First-principles data

crystal	symmetry	case	theory	remark	result
rhombohedral LaAlO3	R-3c	Ti on Al's site	r2SCAN	-	distance from the Ti atom to its nearest neighbour, O (charge +1) 1.94 Å; displacement of the Ti atom from the lattice site (charge +1) 0.00 Å; distance from the Ti atom to its nearest neighbour, O (charge 0) 1.99 Å; displacement of the Ti atom from the lattice site (charge 0) 0.00 Å; distance from the Ti atom to its nearest neighbour, O (charge -1) 2.01 Å; displacement of the Ti atom from the lattice site (charge -1) 0.00 Å
intermediate in the aqueous oxidation of the Si-Si bond of Si(OH)3-Si(SiH3)(GeH3)2 (a cluster model of SiGe) by HO2⁻	-	3 further explicit waters, etchant at 1 mol/L, multistep oxidation; at this point: adduct	ωB97M-V/SMD//B3LYP-D4	-	Si-Si Wiberg bond order (bond to the leaving group) 0.77; intrinsic atomic orbital charge on the central Si 1.58 e; intrinsic atomic orbital charge on the leaving Si -0.19 e
conversion of Al(OH)2(NHAlCl2(H2O))(H2O) into Al(OH)2(NH2)(H2O) and AlCl2(OH)(H2O) by reaction with H2O in water	-	1 mol dm⁻³ in pure water, undissociated forms, no explicit solvent	LC-ωPBE-D3(BJ)/SMD//B3LYP-D4	checked against only a few measurements	Gibbs energy of reaction at 25 °C -22.8 kJ/mol
bond-breaking step HCHO* → CH2* + O* on fluorine-precovered molybdenum (110), 10.7 F nm⁻²	-	supercell area of 1.12 nm²	optB88-vdW//rev-vdW-DF2	the same calculation in rev-vdW-DF2 missed its lab check on clean surfaces' barriers; the layer rearranges into a higher form than its reference, and a lower one may exist; the layer has a lower arrangement that the search missed	activation barrier from the adsorbed reactant 0.42 eV; reverse activation barrier from the separately adsorbed products 1.81 eV